Computed values

When Cu3InY2O6 [C2/m] is calculated with SOGGA (remark: doubtful: it includes the strain energy of another functional's geometry), the energy relative to the composition-weighted average of YCuO2 and InCuO2 in their R-3m forms is 24.19 meV/atom.